Computed values

DFT (r2SCAN) predicts that amorphous Ge38Sb19Se43 (remark: a learned potential made the glass) has a static dielectric constant ε0 of 22.3.